Calculated properties

Calculations on K2NaCl3 (space group P-3m1) with the RPA on the volume (on PBEsol's orbitals) yield a volume in the random-phase approximation of 27.86 Å³/atom. Calculations on Co<sub>20</sub>Mn<sub>3</sub>B<sub>6</sub> (space group Fm-3m) with r2SCAN yield a V/N of 10 Å³/atom. Calculations on a CdAg<sub>4</sub>Ge<sub>2</sub>S<sub>7</sub>(001) slab (space group Cc) with r2SCAN yield a surface energy of 0.3 J/m². With r2SCAN, we obtain for SnPdPr (space group Pnma) a ρ of 8.48 g/cm^3, an energy above the convex hull of competing phases of -43 meV atom⁻¹ and a N(E<sub>F</sub>) of 0.65 per eV per atom.